Computed values

[DD-RSH-CAM] HfO₄Zr (space group P1̄), Se-for-O substitution, ordered alloy, host site 2i (neighbors: 1 × Hf, 2 × Zr, 1 × O, ⟨d⟩ = 2.20 Å) (remark: this charge state isn't settled): Se–O nearest-neighbour bond length for charge +6 = 1.70 Å, off-centre displacement of the Se atom at charge +6 = 1.81 Å, Se–O nearest-neighbour bond length for charge +4 = 1.75 Å, off-centre displacement of the Se atom at charge +4 = 1.82 Å, Se–O nearest-neighbour bond length for charge +2 = 1.91 Å, off-centre displacement of the Se atom at charge +2 = 1.55 Å